First-principles data

Within rev-vdW-DF2, the NiAl(110) slab with one S atom substituted at the Al site 4.2 Å below its Al/Ni-terminated surface is found to have a height of S above the clean surface's top atoms of -3.98 Å, a displacement of S from the lattice site of 0.21 Å, a distance from S to the nearest Ni of 2.31 Å, a distance from S to the nearest Al of 2.77 Å, a Bader charge of S of -0.68 e and a largest displacement of a host atom of 0.09 Å.
Within rev-vdW-DF2, S in place of one Pd atom 2.3 Å below the Pd(111) surface (S relaxes off the site) is found to have a height of S above the clean surface's top atoms of -1.55 Å, a displacement of S from the lattice site of 0.89 Å, a distance from S to the nearest Pd of 2.25 Å, a Bader charge of S of -0.04 e and a largest displacement of a host atom of 0.38 Å.
Within rev-vdW-DF2, S adsorbed on Ir(100) (most favorable site, 1.7 S atoms nm⁻²) (remark: the real surface reconstructs, unlike this one) is found to have a height of S above the clean surface's top atoms of 1.47 Å, a distance from S to the nearest Ir of 2.42 Å and a Bader charge of S of -0.25 e.
the transition state for diffusion of S into the Al-terminated RuAl(100) surface (1.4 S atoms/nm², between its most stable site up to 2.15 Å deep and that 2.15 to 4.3 Å deep) was studied in rev-vdW-DF2 (remark: the saddle leads to a state with a displaced host atom), where its height of S above the clean surface's top atoms equals -2.87 Å, its distance from S to the nearest Al equals 2.16 Å, its distance from S to the nearest Ru equals 2.17 Å and its Bader charge of S equals -0.94 e.
S substituting for one Ir atom at a depth of 0.8 Å in Si-terminated IrSi(011) (S relaxes to an off-site position, axes chosen so that b < a < c) was studied in rev-vdW-DF2, where its height of S above the clean surface's top atoms equals 0.98 Å, its displacement of S from the lattice site equals 2.03 Å, its distance from S to the nearest Si equals 2.22 Å, its distance from S to the nearest Ir equals 2.37 Å, its Bader charge of S equals -0.75 e and its largest displacement of a host atom equals 0.27 Å.
the S_Cu defect 1.0 Å beneath the Al-terminated (001) surface of θ-CuAl2 (S moves off-site on relaxation) was studied in rev-vdW-DF2, where its height of S above the clean surface's top atoms equals 1.04 Å, its displacement of S from the lattice site equals 2.01 Å, its distance from S to the nearest Al equals 2.50 Å, its Bader charge of S equals -1.58 e and its largest displacement of a host atom equals 0.09 Å.
Within rev-vdW-DF2, S_Si in CoSi(100) (Co/Si-terminated, site depth 0.6 Å) (S moves off-site on relaxation) is found to have a height of S above the clean surface's top atoms of 0.66 Å, a displacement of S from the lattice site of 1.44 Å, a distance from S to the nearest Si of 2.27 Å, a distance from S to the nearest Co of 2.31 Å, a Bader charge of S of -0.78 e and a largest displacement of a host atom of 0.15 Å.
Within rev-vdW-DF2, S adsorbed on Rh(111) (most favorable site, 1.8 S atoms nm⁻²) is found to have a height of S above the clean surface's top atoms of 1.68 Å, a distance from S to the nearest Rh of 2.26 Å and a Bader charge of S of -0.22 e.
the S_Co defect at a site 1.9 Å under the (0001) surface of ferromagnetically ordered Co was studied in rev-vdW-DF2, where its height of S above the clean surface's top atoms equals -2.12 Å, its displacement of S from the lattice site equals 0.18 Å, its distance from S to the nearest Co equals 2.35 Å, its Bader charge of S equals -0.68 e, its change in the slab's magnetic moment equals -1.7 μB and its largest displacement of a host atom equals 0.05 Å.
S substituting for one Mo atom at a depth of 0.6 Å in Si-terminated Mo3Si(110) (S moves off-site on relaxation) was studied in rev-vdW-DF2 (remark: metastable, as the impurity lies lower away from the site), where its height of S above the clean surface's top atoms equals 0.10 Å, its displacement of S from the lattice site equals 1.13 Å, its distance from S to the nearest Si equals 2.19 Å, its distance from S to the nearest Mo equals 2.45 Å, its Bader charge of S equals -0.96 e and its largest displacement of a host atom equals 0.52 Å.
Within rev-vdW-DF2, S_Si in NiSi(111) (Ni/Si-terminated, site depth 4.9 Å) (axis convention b < a < c) is found to have a height of S above the clean surface's top atoms of -4.96 Å, a displacement of S from the lattice site of 0.07 Å, a distance from S to the nearest Ni of 2.22 Å, a Bader charge of S of -0.55 e and a largest displacement of a host atom of 0.10 Å.
Within rev-vdW-DF2, S in place of one Co atom 0.7 Å below the Si-terminated CoSi2(111) surface (S relaxes off the site) is found to have a height of S above the clean surface's top atoms of 1.19 Å, a displacement of S from the lattice site of 1.88 Å, a distance from S to the nearest Si of 2.39 Å, a Bader charge of S of -0.99 e and a largest displacement of a host atom of 0.10 Å.
Within rev-vdW-DF2, substitutional S on one Al site 4.0 Å below the Al-terminated Al3Ta(110) surface is found to have a height of S above the clean surface's top atoms of -3.97 Å, a displacement of S from the lattice site of 0.00 Å, a distance from S to the nearest Ta of 2.48 Å, a distance from S to the nearest Al of 2.91 Å, a Bader charge of S of -1.28 e and a largest displacement of a host atom of 0.23 Å.
Within rev-vdW-DF2, S substituting for one Ni atom at a depth of 3.8 Å in Si-terminated NiSi2(111) (S moves off-site on relaxation) is found to have a height of S above the clean surface's top atoms of -2.91 Å, a displacement of S from the lattice site of 0.90 Å, a distance from S to the nearest Si of 2.21 Å, a Bader charge of S of -1.27 e and a largest displacement of a host atom of 0.73 Å.